DFT results

* rhombohedral La1 Ni3 (space group #166), under uniaxial strain of -2% in the [1-100] direction: GGA-PBEsol lattice constant a 4.905 Å, lattice constant c 24.75 Å, density 8.993 g/cm³, mean distance to the nearest neighbour 2.544 Å, shortest distance from Ni to its first shell of neighbours 2.426 Å, longest distance from Ni to its first shell of neighbours 2.567 Å; vs experiment: unstrained La1 Ni3 (hexagonal, R-3m): a = 5.083, c = 25.09 Å
* SnSiO4 (space group P21), +1% biaxial strain in the (010) plane, other dimensions held: GGA-PBE (remark: doubtful) hole mass (harmonic mean over directions) 4.414 m_e
* orthorhombic Ge1 Ni2 Si1 (space group #25), under uniaxial strain of +1% in the [100] direction: GGA-PBE longest distance from Si to its first shell of neighbours 2.773 Å, mean transverse strain -0.504 %
* monoclinic Ge1 N8 Si4 Sn1 (space group #6): GGA-PBE calculated smallest direct gap 2.740 eV
* Bi1 Br6 In1, 2D sheet: HSE electron affinity 3.77 eV
* trigonal B1 Ga1 N3 Sc1 (space group #156), keeping the GaAlBN3 lattice: PBE0 calculated band gap 4.42 eV
* tetragonal Mo1 O6 Re1 (space group #123): r²SCAN volume 13.4 Å³/atom
* tetragonal Hf1 O4 Zr1 (space group #115), (001) plane strained biaxially by +1%: GGA-PBE volume 11.6 Å³/atom